First-principles data

We ran LAK on r2SCAN geometries on an O atom (bonded to 3 In and 1 Ga; 2.72 Å from the defect) at an O vacancy holding one H (charge -1; as H on metal; the missing O was bonded to 2 In and 2 Zn; nearest metals Zn at 1.8 Å, In at 2.1 Å, Zn at 2.1 Å, In at 2.4 Å and Ga at 3.3 Å) in amorphous InGaZnO4 quenched at 270 K/ps (remark: such values missed their lab check; a learned potential made the glass; it may ionize in a larger cell; metals trap two of the electrons, and in HSE06 such forms are almost never as stable as charge +1) and found that its NQCC C_Q for ¹⁷O is 2.40 MHz.